Calculated properties

compound, space group, case, experimental value, functional, remark, result
ZnPdCs2Br6, No. 139, -, -, DD-r2SCANH, -, onset of strong absorption (10 per μm) 3.176 eV; reflectance at 589 nm 11.95 %; refractive index at 589 nm 2.056; extinction coefficient at 589 nm 0.000; refractive index at 193 nm 1.474; extinction coefficient at 193 nm 0.550
SnSc2ZnO6, No. 146, lattice parameters set to ZnIn2SnO6 values, -, GGA-PBEsol, -, onset of strong absorption (10 per μm) 3.809 eV; reflectance at 589 nm 15.78 %; refractive index at 589 nm 2.318; extinction coefficient at 589 nm 0.000; refractive index at 193 nm 2.196; extinction coefficient at 193 nm 1.192
In4S2Se3Te, No. 6, under an applied pressure of 3 GPa, -, HSE06+D3(BJ), -, onset of strong absorption (10 per μm) 2.346 eV; reflectance at 589 nm 30.13 %; refractive index at 589 nm 3.400; extinction coefficient at 589 nm 0.325; refractive index at 193 nm 2.026; extinction coefficient at 193 nm 2.110
YBiCu2Te4, P2/m, -, -, N12, -, onset of strong absorption (10 per μm) 1.617 eV; reflectance at 589 nm 52.22 %; refractive index at 589 nm 5.609; extinction coefficient at 589 nm 1.810; refractive index at 193 nm 1.279; extinction coefficient at 193 nm 1.979
PdTeO3, No. 11, "biaxial ε∥ = +1%, (001) plane", -, HSE12, -, onset of strong absorption (10 per μm) 3.864 eV; reflectance at 589 nm 15.14 %; refractive index at 589 nm 2.274; extinction coefficient at 589 nm 0.000; refractive index at 193 nm 2.608; extinction coefficient at 193 nm 1.547
WTl6O12, No. 148, "+2.25% shear, axes [11-20] and [0001]", -, HSE06 hybrid DFT, -, onset of strong absorption (10 per μm) 2.971 eV; reflectance at 589 nm 21.54 %; refractive index at 589 nm 2.726; extinction coefficient at 589 nm 0.120; refractive index at 193 nm 1.703; extinction coefficient at 193 nm 1.344
Ba3As2S8, No. 164, -, -, DFT-LDA, -, onset of strong absorption (10 per μm) 2.851 eV; reflectance at 589 nm 22.96 %; refractive index at 589 nm 2.828; extinction coefficient at 589 nm 0.177; refractive index at 193 nm 2.008; extinction coefficient at 193 nm 2.073
RhAuO2, No. 166, "+5.4% shear, axes [1-100] and [0001]", -, mBJ, -, onset of strong absorption (10 per μm) 1.919 eV; reflectance at 589 nm 36.80 %; refractive index at 589 nm 3.812; extinction coefficient at 589 nm 0.985; refractive index at 193 nm 1.822; extinction coefficient at 193 nm 1.061
2H-WTe2, P63/mmc, at 1 GPa, -, LAK, -, onset of strong absorption (10 per μm) 1.530 eV; reflectance at 589 nm 40.89 %; refractive index at 589 nm 4.277; extinction coefficient at 589 nm 1.046; refractive index at 193 nm 1.498; extinction coefficient at 193 nm 2.323
chalcopyrite copper gallium diselenide, -, -, refractive index = 2.72 (chalcopyrite), HSE06 hybrid DFT, -, onset of strong absorption (10 per μm) 2.754 eV; reflectance at 589 nm 23.47 %; refractive index at 589 nm 2.869; extinction coefficient at 589 nm 0.163; refractive index at 193 nm 2.460; extinction coefficient at 193 nm 1.741
strontium hafnium selenide, No. 38, lattice parameters set to BaHfSe3 values, -, TASK, -, onset of strong absorption (10 per μm) 2.249 eV; reflectance at 589 nm 27.87 %; refractive index at 589 nm 3.205; extinction coefficient at 589 nm 0.302; refractive index at 193 nm 2.106; extinction coefficient at 193 nm 1.062
SnRaLiNaSe4, No. 82, "biaxially strained by -2.4% in the (001) plane, cell otherwise fixed", -, DD-r2SCANH, -, onset of strong absorption (10 per μm) 4.074 eV; reflectance at 589 nm 15.38 %; refractive index at 589 nm 2.291; extinction coefficient at 589 nm 0.000; refractive index at 193 nm 2.846; extinction coefficient at 193 nm 1.745
HgCdTl4Se4, No. 10, -, -, GGA-PBEsol, -, onset of strong absorption (10 per μm) 1.345 eV; reflectance at 589 nm 43.75 %; refractive index at 589 nm 4.165; refractive index at 193 nm 0.983; extinction coefficient at 193 nm 1.775
WHfAg2O6, No. 146, -, -, MGGAC, -, onset of strong absorption (10 per μm) 3.018 eV; reflectance at 589 nm 16.81 %; refractive index at 589 nm 2.390; extinction coefficient at 589 nm 0.000; refractive index at 193 nm 2.020; extinction coefficient at 193 nm 1.079
Sc2Sr2O5, No. 123, -, -, GGA-PBEsol, -, onset of strong absorption (10 per μm) 4.261 eV; reflectance at 589 nm 14.16 %; refractive index at 589 nm 2.207; extinction coefficient at 589 nm 0.000; refractive index at 193 nm 2.350; extinction coefficient at 193 nm 1.446
arsenic trisulfide, No. 11, -, As2S3 (amorphous): refractive index = 2.4 (fiber glass), SOGGA11, doubtful, onset of strong absorption (10 per μm) 1.160 eV; refractive index at 589 nm 4.199; extinction coefficient at 589 nm 2.592
TiSeS4, No. 10, "biaxial ε∥ = -3.6%, (100) plane", -, r2SCAN meta-GGA, -, onset of strong absorption (10 per μm) 1.127 eV; reflectance at 589 nm 34.48 %; refractive index at 589 nm 2.777; extinction coefficient at 589 nm 1.639; refractive index at 193 nm 1.030; extinction coefficient at 193 nm 2.200
Al5InSbAs5, No. 156, under an applied pressure of 2 GPa, -, GGA-PBEsol, -, onset of strong absorption (10 per μm) 2.487 eV; reflectance at 589 nm 35.64 %; refractive index at 589 nm 3.951; extinction coefficient at 589 nm 0.207; refractive index at 193 nm 1.095; extinction coefficient at 193 nm 2.550
Bi3Rh4Ti4As, No. 215, -, -, GGA-PBEsol, -, onset of strong absorption (10 per μm) 1.541 eV; reflectance at 589 nm 63.34 %; refractive index at 589 nm 4.990; extinction coefficient at 589 nm 4.310; extinction coefficient at 193 nm 1.668
Zn2SeS, Pmc21, -, -, GGA-PBEsol, -, onset of strong absorption (10 per μm) 3.278 eV; reflectance at 589 nm 23.39 %; refractive index at 589 nm 2.865; extinction coefficient at 589 nm 0.146; refractive index at 193 nm 2.562; extinction coefficient at 193 nm 2.191
BiF3, P63/mmc, at 7.5 GPa, BiF3 (phase not stated) at ambient pressure: refractive index = 1.74 (at 589 nm), HSE06 hybrid DFT, -, onset of strong absorption (10 per μm) 7.018 eV; reflectance at 589 nm 8.320 %; refractive index at 589 nm 1.811; extinction coefficient at 589 nm 0.000; refractive index at 193 nm 2.300; extinction coefficient at 193 nm 0.000
HfSi3C4, No. 38, ordered Amm2 structure, -, HSE06 hybrid DFT, -, onset of strong absorption (10 per μm) 3.531 eV; reflectance at 589 nm 24.32 %; refractive index at 589 nm 2.946; extinction coefficient at 589 nm 0.000; refractive index at 193 nm 2.950; extinction coefficient at 193 nm 1.695
AlInCu2Se4, No. 39, -, -, AK13, -, onset of strong absorption (10 per μm) 1.429 eV; reflectance at 589 nm 19.18 %; refractive index at 589 nm 2.396; extinction coefficient at 589 nm 0.570; refractive index at 193 nm 2.491; extinction coefficient at 193 nm 1.339
VCoNiSi3, R3m, +2.25% uniaxial strain along [1-100], -, r2SCAN meta-GGA, -, onset of strong absorption (10 per μm) 1.211 eV; reflectance at 589 nm 50.94 %; refractive index at 589 nm 4.684; extinction coefficient at 589 nm 2.424; refractive index at 193 nm 1.784; extinction coefficient at 193 nm 2.593
CO2, R-3m, at 0.5 GPa, "CO2 (solid, Pa-3) at ambient pressure: refractive index = 1.41 (at 589 nm)", r2SCAN+D3(BJ), -, onset of strong absorption (10 per μm) 8.429 eV; reflectance at 589 nm 4.957 %; refractive index at 589 nm 1.573; extinction coefficient at 589 nm 0.000; refractive index at 193 nm 1.806; extinction coefficient at 193 nm 0.000
AgBaPO4, No. 113, -, -, B3LYP, -, onset of strong absorption (10 per μm) 6.596 eV; reflectance at 589 nm 5.807 %; refractive index at 589 nm 1.635; extinction coefficient at 589 nm 0.000; refractive index at 193 nm 1.872; extinction coefficient at 193 nm 0.102
columbite-type tin dioxide, -, "biaxial ε∥ = -4.5%, (100) plane", unstrained SnO2 (P42/mnm): refractive index = 1.997 (at 589 nm), HSE06 hybrid DFT, -, onset of strong absorption (10 per μm) 5.148 eV; reflectance at 589 nm 10.10 %; refractive index at 589 nm 1.932; extinction coefficient at 589 nm 0.000; refractive index at 193 nm 2.173; extinction coefficient at 193 nm 0.326
Cu2CdSiS4, I-42m, -, -, DD-r2SCANH, -, onset of strong absorption (10 per μm) 3.590 eV; reflectance at 589 nm 20.23 %; refractive index at 589 nm 2.635; extinction coefficient at 589 nm 0.000; refractive index at 193 nm 2.647; extinction coefficient at 193 nm 1.605
B4BiAsSb2, No. 38, "biaxial ε∥ = -0.8%, (001) plane", -, DFT-LDA, -, onset of strong absorption (10 per μm) 2.571 eV; reflectance at 589 nm 36.55 %; refractive index at 589 nm 4.056; extinction coefficient at 589 nm 0.087; refractive index at 193 nm 1.490; extinction coefficient at 193 nm 3.241
GaY3O6, No. 36, under an applied pressure of 10 GPa, -, r2SCAN meta-GGA, -, onset of strong absorption (10 per μm) 5.477 eV; reflectance at 589 nm 11.14 %; refractive index at 589 nm 2.002; extinction coefficient at 589 nm 0.000; refractive index at 193 nm 2.531; extinction coefficient at 193 nm 0.500
CuAg2PS4, No. 121, -, -, GGA-PBEsol, -, onset of strong absorption (10 per μm) 1.635 eV; reflectance at 589 nm 32.82 %; refractive index at 589 nm 3.314; extinction coefficient at 589 nm 1.059; refractive index at 193 nm 2.148; extinction coefficient at 193 nm 1.605
TiHfSr2O6, No. 123, under an applied pressure of 2.5 GPa, -, B1WC, -, onset of strong absorption (10 per μm) 4.509 eV; reflectance at 589 nm 13.08 %; refractive index at 589 nm 2.133; extinction coefficient at 589 nm 0.000; refractive index at 193 nm 2.000; extinction coefficient at 193 nm 0.566